With a mean-field microkinetic model on rev-vdW-DF2 (worse than guessing on published processes), we obtain for thermal ALD of Ru on Ru(10-15) using Ru(acac)2(CO)₂ and N₂H₄ (doses: 10 Pa for 2 s then 100 Pa for 10 s, with 5 s purges, acac: acetylacetonate) (remark: this model missed its lab check; every site acts as a step edge in the model; the precursor already loosens a ligand as it lands; the model has no sink for the precursor's carbon, so any that stays limits growth; no sign that the precursor is stable; rests on which adsorbates are assumed to crowd each other; the precursor may go on decomposing, so the real window may end far lower; the film may be impure) an upper temperature limit of the ALD window (scanned from 50 to 400 °C) of 400 °C.